When CeO₂(311) (space group Fm3̄m) (fluorite-type structure, 16.4 Å slab, relaxed in the 1×1 cell, cut between atomic planes 0.82 Å apart, with O outermost on both sides, for the outermost O atom) is calculated with r²SCAN (remark: the clean faces are a reconstruction, which may need heat to form), the outward relaxation relative to the bulk-terminated position is 0.64 Å, the displacement parallel to the surface from the ideal bulk site is 2.89 Å, the QTAIM atomic charge is -1.12 e and the nearest O–Ce separation is 2.121 Å. We ran r²SCAN on the (110) surface of BAs (space group F-43m) (18.6 Å slab, relaxed in the 1×1 cell, cut between atomic planes 1.69 Å apart, with B and As outermost on both sides, for the B atom 1.84 Å below the outermost atom) and found that its outward relaxation relative to the bulk-terminated position is 0.02 Å, its displacement parallel to the surface from the ideal bulk site is 0.00 Å, its QTAIM atomic charge is 0.21 e and its nearest B–As separation is 2.059 Å. When AlAs(111) (space group F4̄3m) (19.7 Å slab, relaxed in the 1×1 cell, cut between atomic planes 2.46 Å apart, with Al outermost on one side and As on the other, on the side cut with Al outermost, for the Al atom 0.70 Å below the outermost atom) is calculated with r²SCAN (remark: may depend on the slab's thickness), the outward relaxation relative to the bulk-terminated position is -1.31 Å, the displacement parallel to the surface from the ideal bulk site is 0.00 Å, the QTAIM atomic charge is 1.66 e, the nearest Al–As separation is 2.421 Å and the local magnetic moment is 0.07 Bohr magnetons. When the (10-11) surface of TaN (space group P-6m2) (WC-type structure, 17.2 Å slab, relaxed in the 1×1 cell, cut between atomic planes 1.59 Å apart, with Ta outermost on one side and N on the other, on the side cut with Ta outermost, for the Ta atom 1.85 Å below the outermost atom) is calculated with r²SCAN (remark: r2SCAN probably overstates the clean faces' magnetism), the outward relaxation relative to the bulk-terminated position is 0.00 Å, the displacement parallel to the surface from the ideal bulk site is 0.00 Å, the QTAIM atomic charge is 1.66 e, the nearest Ta–N separation is 2.182 Å and the local magnetic moment is 0.04 Bohr magnetons.